When the (210) surface of Bi2Sn3Te3 (Pm-3m) is calculated with r2SCAN+rVV10, the E_surf is 0.5 J/m².

When V8WGe (P2/m) is calculated with DFT (r2SCAN), the calculated density is 8.11 g/cm3, the formation energy with respect to competing phases is 53 meV per atom, the E_coh per atom is 5.05 eV/atom and the total density of states (TDOS) at E_F is 1.09 per eV per atom.

When Ga3Nb5 (No. 140) is calculated with DFT-PBEsol, the K_0 is 180 GPa.

We ran DFT (r2SCAN) on GaO (No. 58) and found that its theoretical direct band gap is 2.29 eV.

We ran r2SCAN+rVV10 on BaInNb2N5 (Pna21) and found that its theoretical bandgap energy is 2.4 eV.

We ran AFQMC on cohesion (against r2SCAN+rVV10) on BaMgAsF (P63mc) and found that its cohesive energy correction ΔE_coh from AFQMC is -0.25 eV/atom.

We ran DD-RSH-CAM with spin-orbit coupling on InO4V (No. 65) and found that its theoretical bandgap energy is 2.6 eV.

We ran DFT (r2SCAN) on Sc4Si (Cmcm) (remark: the magnetic order is undecided) and found that its largest site-resolved magnetic moment is 0.29 μB, its saturation magnetic polarisation J_s is 0.19 T, its abs(P(E_F)) is 15 % and its energy by which FM order is favored over the best competing order is 2 meV per magnetic atom.